Calculated properties

Calculations on calcium squarate (CaC4O4) in #141 with PBEsol (remark: without LO-TO splitting) yield an ω_max(Γ) of 2232 cm⁻¹.